DFT results

O-precovered Ru(0001) (0.25 ML, hcp sites, 2×2), C atom (bonded to 3 H and Pt; C-Pt 2.14 Å) of intact adsorbed Pt(MeCp)Me3, coverage 0.99 per nm² by r²SCAN ΔSCF on r²SCAN+rVV10 geometries (remark: not checked against measurements; partly dissociated, with a bond stretched by over 18%) -> C 1s XPS chemical shift vs. C bonded to 3 H and Pt in gas-phase (MeCp)PtMe3 (adsorbate-free surface work function added) -0.78 eV, initial-state part of the C 1s shift (relative to C bonded to 3 H and Pt in gaseous Pt(MeCp)Me3, after adding the adsorbate-free surface's work function) 1.81 eV, final-state (screening) part of the C 1s shift (relative to C bonded to 3 H and Pt in gaseous Pt(MeCp)Me3, after adding the adsorbate-free surface's work function) -2.59 eV
bare Cu(111) slab, C atom (bonded to H and 2 C; one of 5 alike) of intact adsorbed SiPh(OMe)3, coverage 0.67 per nm² by PBEsol ΔSCF on r²SCAN+rVV10 geometries (remark: not checked against measurements) -> core-level C 1s binding-energy shift (relative to C bonded to H and 2 C in gaseous SiPh(OMe)3, a mean over 5 such atoms, after adding the adsorbate-free surface's work function) -0.96 eV
bare Pt(111) slab, C atom (bonded to 3 H and N; one of 8 alike) of intact adsorbed Hf(NMe2)4, coverage 0.94 per nm² by r²SCAN ΔSCF on r²SCAN+rVV10 geometries (remark: not checked against measurements) -> core-level C 1s binding-energy shift (relative to C bonded to 3 H and N in gaseous Hf(NMe2)4, a mean over 8 such atoms, after adding the adsorbate-free surface's work function) -0.55 eV, initial-state part of the C 1s shift (relative to C bonded to 3 H and N in gaseous Hf(NMe2)4, a mean over 8 such atoms, after adding the adsorbate-free surface's work function) 1.71 eV, final-state (screening) part of the C 1s shift (relative to C bonded to 3 H and N in gaseous Hf(NMe2)4, a mean over 8 such atoms, after adding the adsorbate-free surface's work function) -2.26 eV
diamond(111) with a full monolayer of H, one on each top C, C atom (in C6H18HfN3; bonded to 3 H and N; one of 6 alike) of the adsorbed product of the step C-H* + Hf(NMe2)4 → C-Hf(NMe2)3* + HNMe2, coverage 1.14 per nm² by PBEsol ΔSCF on r²SCAN+rVV10 geometries (remark: not checked against measurements; the product may have lower forms) -> core-level shift of C 1s, referenced to C bonded to 3 H and N in isolated Hf(NMe2)4, mean of 8 such atoms -0.61 eV
hydroxylated α-cristobalite SiO$_{2}$(101) (single silanols, 4.9 OH/nm²), C atom (in CH2In; bonded to 2 H and In) of the adsorbed product of the step O-InMe2* → O-In(CH2)* + CH4 (earlier: InMe3 binds at O-H and loses Me as CH4), coverage 0.61 per nm² by r²SCAN ΔSCF on r²SCAN+rVV10 geometries (remark: not checked against measurements; the product may have lower forms) -> C 1s binding energy shift with respect to C bound to 3 H and one In in gaseous trimethylindium -0.98 eV, ΔE$_{IS}$(C 1s) relative to C bonded to 3 H and In in gaseous InMe3 0.55 eV, final-state component of the C 1s XPS shift relative to C with 3 H and In neighbors in gaseous trimethylindium -1.53 eV
hydroxylated wurtzite ZnO(10$\bar{1}$0) with 3.0 terminal OH, 3.0 bridging OH and 3.0 H$_{2}$O per nm², C atom (in C4H12NSi; bonded to 3 H and C; one of 2 alike) of the adsorbed product of the step O-H* + SiH2(NEt2)2 → O-SiH2(NEt2)* + HNEt2, coverage 0.75 per nm² by r²SCAN ΔSCF on r²SCAN+rVV10 geometries (remark: not checked against measurements; the product may have lower forms) -> C 1s XPS binding-energy shift relative to C bonded to 3 H and C in gaseous bis(diethylamino)silane (BDEAS) -0.80 eV, initial-state part of the C 1s shift (relative to C bonded to 3 H and C in gaseous SiH2(NEt2)2) -0.10 eV, final-state (screening) part of the C 1s shift (relative to C bonded to 3 H and C in gaseous SiH2(NEt2)2) -0.70 eV
Si$_{0.5}$Ge$_{0.5}$(100)-2×1 with 1 ML of H (one on every dimer atom), C atom (in C9H21O3Ti; bonded to H, O and 2 C; one of 3 alike) of the adsorbed product of the step Si-H* + Ti(OiPr)4 → Si-Ti(OiPr)3* + iPrOH, coverage 0.82 per nm² by PBEsol ΔSCF on r²SCAN+rVV10 geometries (remark: not checked against measurements; one random arrangement of the alloy; the product may have lower forms) -> core-level C 1s binding-energy shift (relative to C bonded to H, O and 2 C in gaseous Ti(OiPr)4) -0.42 eV
hydroxylated α-Al$_{2}$O$_{3}$(0001) surface with 15.3 bridging OH groups per nm², C atom (in a molecule with no bond to the surface; bonded to 3 H and C; one of 2 alike) of intact adsorbed SiMe3(NEt2), coverage 0.73 per nm² by PBEsol ΔSCF on r²SCAN+rVV10 geometries (remark: not checked against measurements) -> core-level C 1s binding-energy shift (relative to C bonded to 3 H and C in gaseous SiMe3(NEt2)) -0.65 eV
SiO2 on 4H-SiC(1-100), C atom (bonded to 1 H at 1.10 Å and 3 Si at 1.86 to 1.87 Å; bonded to the added H; 1.1 Å into the 4H-SiC from the interface) at interstitial H (charge 0; spin moment 1 μB; 0.1 Å into the 4H-SiC from the interface) in a stack by HSE06 ΔSCF (remark: atoms' shifts narrowly missed their lab check; one small model of the interface; the mean of any spin-split line) -> C 1s binding energy minus its average over interior sites of the 4H-SiC without the defect 0.08 eV
m-O$_{2}$Zr, Sr$_{\mathrm{Zr}}$–C$_{\mathrm{O}}$, charge -2, on the O site with 4 Zr at 2.15 to 2.27 Å, atom: C with 1 O at 1.55 Å, 3 Zr at 2.09 to 2.33 Å and 1 Sr at 2.54 Å, part of the defect by PBEsol ΔSCF on r²SCAN geometries (remark: such values missed their lab check; less sure, as charge may have moved towards the hole) -> C 1s core-level binding energy shift relative to interstitial C in charge state +4 -9.07 eV
hydroxyl-covered monoclinic HfO$_{2}$($\bar{1}$11) with OH densities of 2.3 nm⁻² (terminal) and 2.3 nm⁻² (bridging), C atom (in C12H30N4W; bonded to 3 H and C; 4.7 Å above the adsorbate-free surface's top heavy atom; one of 3 alike) of reacted W(NtBu)2(NMe2)2 (turned into C12H31N4OW (with OH from the slab, on Hf and O)), coverage 0.57 per nm² by PBEsol ΔSCF on r²SCAN+rVV10 geometries (remark: not checked against measurements; other products may be lower) -> core-level C 1s binding-energy shift (relative to C bonded to 3 H and C in gaseous W(NtBu)2(NMe2)2) 0.17 eV
β-Si$_{3}$N$_{4}$(0001) surface with 6.0 OH and 6.0 NH groups per nm², C atom (in C10H31N5Ta, which has no bond to the surface; bonded to 3 H and N; one of 10 alike) of reacted Ta(NMe2)5 (turned into C10H31N5Ta (with H from the slab, with no bond to the surface)), coverage 0.67 per nm² by r²SCAN ΔSCF on r²SCAN+rVV10 geometries (remark: not checked against measurements; the surface is metastable, as it has a lower form; other products may be lower) -> core-level C 1s binding-energy shift relative to C bonded to 3 H and N in gaseous Ta(NMe2)5 1.21 eV, initial-state part of the C 1s shift (relative to C bonded to 3 H and N in gaseous Ta(NMe2)5) 1.76 eV, final-state (screening) part of the C 1s shift (relative to C bonded to 3 H and N in gaseous Ta(NMe2)5) -0.55 eV
hydroxylated anatase TiO2(001), with 4.7 terminal OH per nm², C atom (in C8H25N4Ti; bonded to 3 H and N; one of 8 alike) of reacted Ti(NMe2)4 (turned into C8H25N4Ti (with H from the slab, on O)), coverage 0.78 per nm² by r²SCAN ΔSCF on r²SCAN+rVV10 geometries (remark: not checked against measurements; the real surface's full reconstruction is left out; other products may be lower) -> C 1s BE shift, ref. C bonded to 3 H and N in gaseous Ti(NMe2)4, averaged over 8 such atoms 0.44 eV, initial-state part of the C 1s shift (relative to C bonded to 3 H and N in gaseous Ti(NMe2)4, a mean over 8 such atoms) 1.50 eV, final-state (screening) part of the C 1s shift (relative to C bonded to 3 H and N in gaseous Ti(NMe2)4, a mean over 8 such atoms) -1.06 eV
adsorbate-free hexagonal La$_{2}$O$_{3}$(0001), C atom (in C4F3; bonded to F and C, and to O of the surface; C-F 1.33 Å, C-C 1.46 Å, C-surface O 1.21 Å) of reacted hexafluorobutadiene (split into 3 × F (on La) and C4F3 (on La and O)), coverage 0.83 per nm² by r²SCAN ΔSCF on r²SCAN+rVV10 geometries (remark: not checked against measurements; other products may be lower; a little less sure, as it converged slowly) -> C 1s BE shift (reference: C attached to C and 2 F in C$_{4}$F$_{6}$ vapor) -1.88 eV, C 1s BE shift due to final-state effects (ref. C bound to 2 F and C in C$_{4}$F$_{6}$ vapour) -1.63 eV
bare Mo(110) slab, C atom (bonded to 2 H, N and C; one of 6 alike) of intact adsorbed Ta(NtBu)(NEt2)3, coverage 0.65 per nm² by RPBE ΔSCF on r²SCAN+rVV10 geometries (remark: not checked against measurements) -> core-level C 1s binding-energy shift (relative to C bonded to 2 H, N and C in gaseous Ta(NtBu)(NEt2)3, a mean over 6 such atoms, after adding the adsorbate-free surface's work function) -0.86 eV
bare Ge(100), with buckled dimers (p(2×2)), C atom (bonded to 3 H and N; one of 8 alike) of intact adsorbed Hf(NMe2)4, coverage 0.78 per nm² by HSE06 ΔSCF on r²SCAN+rVV10 geometries (remark: not checked against measurements) -> core-level shift of C 1s, referenced to C bonded to 3 H and N in isolated Hf(NMe2)4, mean of 8 such atoms -0.07 eV
amorphous Ta$_{2}$O$_{5}$ with 4.7 OH groups/nm², C atom (in C12H29N3Ta; bonded to 3 H and C; one of 7 alike) of the adsorbed product of the step O-H* + Ta(NtBu)(NEt2)3 → O-Ta(NtBu)(NEt2)2* + HNEt2, coverage 0.79 per nm² by r²SCAN ΔSCF on r²SCAN+rVV10 geometries (remark: not checked against measurements; one small patch, and a learned potential made the glass; the surface is metastable, as it has a lower form; the product may have lower forms) -> core-level C 1s binding-energy shift (relative to C bonded to 3 H and C in gaseous Ta(NtBu)(NEt2)3, C-C 1.53 Å) -0.91 eV, initial-state part of the C 1s shift (relative to C bonded to 3 H and C in gaseous Ta(NtBu)(NEt2)3, C-C 1.53 Å) -0.04 eV, final-state (screening) part of the C 1s shift (relative to C bonded to 3 H and C in gaseous Ta(NtBu)(NEt2)3, C-C 1.53 Å) -0.87 eV
4H-SiC (P63mc), Cl on C's site, 4H polytype, charge +1, on the C site with 4 Si at 1.88 to 1.90 Å, atom: C with 4 Si at 1.82 to 1.91 Å, 3.1 Å from the defect by PBEsol ΔSCF on r²SCAN geometries (remark: such values missed their lab check; the ground state's spin is unsure) -> C 1s core-level shift relative to the same site in the perfect crystal 0.70 eV, C 1s binding energy minus its site-averaged value in the defect-free lattice 0.67 eV
TiN(111), with a full layer of NH in the places of the next N, C atom (in C7H13N2Ti; bonded to 3 H and N; one of 2 alike) of the adsorbed product of the step N-Ti(C5H5)(NMe2)2* + NH3 → N-Ti(C5H5)(NH2)(NMe2)* + HNMe2 (earlier: TiCp(NMe2)3 binds at N-H and loses NMe2 as HNMe2), coverage 1.08 per nm² by PBEsol ΔSCF on r²SCAN+rVV10 geometries (remark: not checked against measurements; an idealized termination; the product may have lower forms; the hole is probably overscreened in this small cell) -> core-level C 1s binding-energy shift (relative to C bonded to 3 H and N in gaseous TiCp(NMe2)3, after adding the adsorbate-free surface's work function) -1.81 eV
h-BN (No. 194), Si$_{\mathrm{B}}$–C$_{\mathrm{B}}$, at the measured lattice, charge 0, atom: C with 3 N at 1.33 to 1.40 Å, part of the defect by HSE06 ΔSCF on r²SCAN geometries (remark: such values missed their lab check; less sure, as charge may have moved towards the hole) -> C 1s BE shift referenced to the carbon-on-nitrogen defect with charge -1 8.21 eV
Si(100)-(2×1), with one NH2 and one H on each dimer, and every NH2 on the same side of the row, C atom (in CHF2; bonded to H and 2 F, and to N of the surface) of reacted CF2 (turned into CHF2 (with H from the slab, on N)), coverage 0.85 per nm² by HSE06 ΔSCF on r²SCAN+rVV10 geometries (remark: not checked against measurements; other products may be lower; less sure, as electrons probably drifted into a level that the hole pulls down) -> C 1s BE shift from C with 2 bonded F neighbors in CF$_{2}$ vapor -3.84 eV
bare Ir(111) slab, C atom (in C9H17N2Zr; bonded to 3 H and N; one of 4 alike) of reacted ZrCp(NMe2)3 (split into C9H17N2Zr (on Ir) and C2H6N (on Ir)), coverage 0.98 per nm² by RPBE ΔSCF on r²SCAN+rVV10 geometries (remark: not checked against measurements; other products may be lower) -> C 1s BE shift (adsorbate-free surface WF added, ref. C bonded to 3 H and N in ZrCp(NMe2)3 gas) -0.21 eV
hydroxylated bixbyite In2O3(111), with 3.4 bridging OH per nm², C atom (in C2H3O2; bonded to 2 O and C) of reacted acetic acid (split into C2H3O2 (on In) and H (on O)), coverage 0.56 per nm² by r²SCAN ΔSCF on r²SCAN+rVV10 geometries (remark: not checked against measurements; other products may be lower; less sure, as electrons probably drifted into a level that the hole pulls down) -> C 1s BE shift (reference: C attached to C and 2 O in AcOH vapor) -2.21 eV, C 1s BE shift due to final-state effects (ref. C bound to 2 O and C in AcOH vapour) -2.01 eV
clean (010)-oriented NiSi surface (Pnma convention, b shorter than a and c), C atom (bonded to H and 2 C, and to Ni of the surface; one of 2 alike) of adsorbed MgCp2 (with a ligand detached from its metal), coverage 0.89 per nm² by r²SCAN ΔSCF on r²SCAN+rVV10 geometries (remark: not checked against measurements; the thin slab distorts; the surface is metastable, as it has a lower form; partly dissociated, with a bond stretched by over 18%; at best metastable, as a reacted form is lower) -> core-level C 1s binding-energy shift (relative to C bonded to H, 2 C and Mg in gaseous MgCp2, after adding the adsorbate-free surface's work function) -1.03 eV, initial-state part of the C 1s shift (relative to C bonded to H, 2 C and Mg in gaseous MgCp2, after adding the adsorbate-free surface's work function) 1.61 eV, final-state (screening) part of the C 1s shift (relative to C bonded to H, 2 C and Mg in gaseous MgCp2, after adding the adsorbate-free surface's work function) -2.64 eV